DFT results

tetragonal Sc₂Rh₅GeB₂ (P4/mbm), p-type transport; HSE06 with spin–orbit coupling; thermopower at 900 K for a doping level of 1e+18 cm⁻³: -28 μV K⁻¹; thermopower at 900 K for a doping level of 1e+19 cm⁻³: -28 μV K⁻¹; thermopower at 900 K for a doping level of 1e+20 cm⁻³: -28 μV K⁻¹; thermopower at 900 K for a doping level of 1e+21 cm⁻³: -26 μV K⁻¹
tetragonal magnesium germanium phosphide (MgGeP₂) (P4̄m2), p-type transport; r²SCAN with spin–orbit coupling (remark: The undoped crystal's own electrons and holes change the coefficient by 10 μV/K or more up to 10¹⁸ per cm³ at 600 K and up to 10¹⁹ at 900 K, and the second set's often at heavier doping and lower temperature too. Those values, of which some even have their sign reversed, hang on the gap, and on giving electrons and holes the same relaxation time. r2SCAN usually makes a gap too narrow. HSE06 gives these bands a gap of 1.01 eV); thermopower at 900 K for a doping level of 1e+18 cm⁻³: -124 μV K⁻¹; thermopower at 900 K for a doping level of 1e+19 cm⁻³: 187 μV K⁻¹; thermopower at 900 K for a doping level of 1e+20 cm⁻³: 378 μV K⁻¹; thermopower at 900 K for a doping level of 1e+21 cm⁻³: 191 μV K⁻¹